{"formula": "monoclinic Al₂O₃(100)/tetragonal BaTiO₃(100)", "xc": "r²SCAN+rVV10", "work of interfacial separation [J m-2]": 1.98, "minimum distance across the interface d_min [Å]": 1.96, "interface dipole potential [eV]": 0.575}
{"formula": "fcc Co(100)/InF₃(10-14), coincidence cell 2", "xc": "r²SCAN+rVV10", "remark": "this method failed a lab check: work of separation", "work of interfacial separation [J m-2]": 1.50}
{"formula": "I4/mmm In(001) on P21/c HfO2(10-1), fit 4", "xc": "r²SCAN+rVV10", "remark": "this method failed a lab check: work of separation", "work of interfacial separation [J m-2]": 0.739}
{"formula": "SnO(001)/cubic CdS(100)", "xc": "r²SCAN+rVV10", "work of interfacial separation [J m-2]": 0.293, "minimum distance across the interface d_min [Å]": 3.09, "interface dipole potential [eV]": -0.808}
{"formula": "cubic CdSe(100)/Sb₂Se₃(100)", "xc": "r²SCAN+rVV10", "work of interfacial separation [J m-2]": 0.266, "minimum distance across the interface d_min [Å]": 2.87, "interface dipole potential [eV]": 0.481}
{"formula": "Mg₂Si(110)/RuAl₂(111)", "xc": "r²SCAN+rVV10", "work of interfacial separation [J m-2]": 1.86, "minimum distance across the interface d_min [Å]": 2.50, "interface dipole potential [eV]": -0.362}
{"formula": "Pnnm FeP2(101) on Pca21 Bi2MoO6(110)", "xc": "r²SCAN+rVV10", "work of interfacial separation [J m-2]": 0.896, "minimum distance across the interface d_min [Å]": 1.66, "interface dipole potential [eV]": 0.494}
{"formula": "MgTa₂O₆(100)/SnO₂(100)", "xc": "r²SCAN+rVV10", "work of interfacial separation [J m-2]": 3.12, "minimum distance across the interface d_min [Å]": 1.99, "interface dipole potential [eV]": -0.536}
{"formula": "Fm-3m LiF(100) on I-4 ZnAl2Se4(001), fit 2", "xc": "r²SCAN+rVV10", "work of interfacial separation [J m-2]": 0.265, "minimum distance across the interface d_min [Å]": 1.76, "interface dipole potential [eV]": -3.10}
{"formula": "Pmc21 AlGaN2(010) [wurtzite (10-10)] on 4H SiC(10-10)", "xc": "r²SCAN+rVV10", "work of interfacial separation [J m-2]": 2.96, "minimum distance across the interface d_min [Å]": 1.69, "interface dipole potential [eV]": -0.701}
{"formula": "Ru(0001) on wolframite-structured ZnWO₄(010)", "xc": "r²SCAN+rVV10", "remark": "this method failed a lab check: a work of adhesion's change between two substrates", "work of separation (WoS) [J m-2]": 1.43, "work of adhesion W_ad (at most 2γ_metal) [J m-2]": 1.43, "equilibrium wetting angle θ_eq [deg]": 124}
{"formula": "BeO(10-10)/RbDyO₂(10-11)", "xc": "r²SCAN+rVV10", "work of interfacial separation [J m-2]": 0.244, "minimum distance across the interface d_min [Å]": 2.84, "interface dipole potential [eV]": 1.32}
{"formula": "BaO(100)/SrS₂(112), coincidence cell 4", "xc": "r²SCAN+rVV10", "work of interfacial separation [J m-2]": 0.576, "minimum distance across the interface d_min [Å]": 2.40, "interface dipole potential [eV]": -1.41}
{"formula": "MoSi₂(001)/LiCl(100)", "xc": "r²SCAN+rVV10", "remark": "this method failed a lab check: work of separation", "work of interfacial separation [J m-2]": 0.304}
{"formula": "Rh(111)/PrHg(111)", "xc": "r²SCAN+rVV10", "work of interfacial separation [J m-2]": 3.36, "minimum distance across the interface d_min [Å]": 2.71, "contact potential difference V_CPD [eV]": 2.56}
{"formula": "P4/mmm FePt(001) on Fm-3m NaCl(100)", "xc": "r²SCAN+rVV10", "remark": "this method failed a lab check: work of separation", "work of interfacial separation [J m-2]": 0.527}
{"formula": "Au(001) on anti-anatase-structured Mo₂N(001)", "xc": "r²SCAN+rVV10", "work of separation (WoS) [J m-2]": 2.78, "work of adhesion W_ad (at most 2γ_metal) [J m-2]": 2.78, "equilibrium wetting angle θ_eq [deg]": 4.47, "film–substrate separation [Å]": 2.39}
{"formula": "hexagonal BN(0001)/ScAlN₂(010) [wurtzite (10-10)]", "xc": "r²SCAN+rVV10", "work of interfacial separation [J m-2]": 0.668, "minimum distance across the interface d_min [Å]": 1.62, "interface dipole potential [eV]": 0.288}
{"formula": "P21/c Pd7Se2(001) on P63mc ZnO(11-20)", "xc": "r²SCAN+rVV10", "remark": "this method failed a lab check: work of separation", "work of interfacial separation [J m-2]": 1.25}
{"formula": "MgO₂H₂(0001)/Ba₃P₂O₈(0001)", "xc": "r²SCAN+rVV10", "work of interfacial separation [J m-2]": 0.814, "minimum distance across the interface d_min [Å]": 1.87, "interface dipole potential [eV]": -0.605}
{"formula": "KBr(110)/HgCdTe₂(100) [zincblende (110)], coincidence cell 2", "xc": "r²SCAN+rVV10", "work of interfacial separation [J m-2]": 0.469, "minimum distance across the interface d_min [Å]": 2.84, "interface dipole potential [eV]": -1.27}
{"formula": "R-3m RbLuSe2(0001) on I4/mmm Ba2HfS4(001)", "xc": "r²SCAN+rVV10", "work of interfacial separation [J m-2]": 0.230, "minimum distance across the interface d_min [Å]": 3.39, "interface dipole potential [eV]": -1.49}
{"formula": "InAs(111)A/Zn₂SiO₄(21-31)", "xc": "r²SCAN+rVV10", "work of interfacial separation [J m-2]": 0.928, "minimum distance across the interface d_min [Å]": 2.16, "interface dipole potential [eV]": -0.620}
{"formula": "La₂Zr₂O₇(110)/MoO₃(100)", "xc": "r²SCAN+rVV10", "work of interfacial separation [J m-2]": 0.291, "minimum distance across the interface d_min [Å]": 2.37, "interface dipole potential [eV]": -0.989}